| Crystal | Case | Method | Remark | Interatomic distance from Lu averaged over its first nearest neighbors (1NN) [Å] | min. NN distance of Lu [Å] | Maximum Lu–ligand bond length [Å] | Displacement of the Lu atom from its ideal lattice site [Å] | Average bond length of the replaced host atom before doping [Å] |
|---|---|---|---|---|---|---|---|---|
| P6₃mc phase of ZnO with 1.39% of its zinc atoms replaced by lutetium (5.9×10²⁰ cm⁻³) | periodic dopant array, charge state q = 0, cell fixed to the undoped r2SCAN lattice, local symmetry 3m | r2SCAN meta-GGA | not checked against measurements | 2.071 | 2.067 | 2.083 | 0.09 | 1.973 |